Compound; Case; Theory; Remark; Result
cubic gallium(III) arsenide; nearest-neighbor O_As–Sn_Ga pair, charge 0, atom: As with 3 Ga at 2.43 to 2.44 Å and 1 Sn at 2.67 Å, 2.7 Å from the defect; HSE06 ΔSCF on r2SCAN geometries; "such values missed their lab check; one k-point can split like atoms by about 0.3 eV"; ΔEB(As 3d) relative to the perfect crystal -0.17 eV
Al2O3 on As-terminated In0.5Ga0.5As(001); "As atom (bonded to 1 O at 1.79 Å, 1 Ga at 2.56 Å and 1 In at 2.70 Å; bonded to the added O; 0.9 Å into the In0.5Ga0.5As from the interface) at an As dangling bond (backed by one As, one Ga and one In) with O in place of the As (charge 0; 1.5 Å into the In0.5Ga0.5As from the interface) in a stack"; HSE06 ΔSCF; "atoms' shifts narrowly missed their lab check; one small model of the interface; the alloy is an ordered stand-in"; As 3d chemical shift relative to the same atom in the absence of the defect 0.25 eV
4H-silicon carbide; nearest-neighbor As_Si–V_Si pair, 4H polytype, charge -3, on the Si site with 4 C at 1.88 to 1.89 Å and the Si site with 4 C at 1.89 to 1.90 Å, atom: As with 4 C at 1.82 to 1.96 Å, part of the defect; HSE06 ΔSCF on r2SCAN geometries; such values missed their lab check; As 3d core-level shift with respect to As_Si in the +1 charge state -1.96 eV